Mo2CuAl (space group I4/mmm) / PET-OMAD-S (machine-learned potential) / minimum optical phonon frequency ω_min at the Γ point (imaginary modes negative) 139.2 cm-1
BaSrPt2Ge6 (space group Amm2) / r²SCAN / minimum optical phonon frequency ω_min at the Γ point (imaginary modes negative) 82.26 cm-1
fluorite-type AuIn2, +1.6% uniaxial deformation along [111], cell otherwise fixed / HSE06 / minimum optical phonon frequency ω_min at the Γ point (imaginary modes negative) 108.7 cm-1
MgHg2ZnTe4 (space group P-4m2) / HSE06 / minimum optical phonon frequency ω_min at the Γ point (imaginary modes negative) 25.44 cm-1
B-tantala, at p = 9 GPa / r²SCAN / minimum optical phonon frequency ω_min at the Γ point (imaginary modes negative) 88.50 cm-1 / mean high-frequency relative permittivity 5.248 / directionally averaged long-wavelength refractive index 2.291 [observed: Ta2O5 (phase not stated) at ambient pressure: electronic permittivity 4.84 (refractive index squared), refractive index 2.24 (single crystal, at 514.5 nm)]
FrLi3S2 (space group P-3m1), -2% biaxial strain in the (10-10) plane / r²SCAN / minimum optical phonon frequency ω_min at the Γ point (imaginary modes negative) -56.89 cm-1 / mean high-frequency relative permittivity 2.817 / directionally averaged long-wavelength refractive index 1.679
WTiSi2C4 (space group P3m1) / PBEsol / minimum optical phonon frequency ω_min at the Γ point (imaginary modes negative) 57.55 cm-1
ZrIrGa5 (space group P4/mmm) / PBEsol / minimum optical phonon frequency ω_min at the Γ point (imaginary modes negative) 86.00 cm-1 / ρph(300 K) in the ab plane 22.66 μΩ-cm / phonon-limited electrical resistivity ρc at 300 K 52.35 μΩ-cm / e-ph coupling constant 0.786 / average distance an electron travels between collisions at 300 K 4.672 nm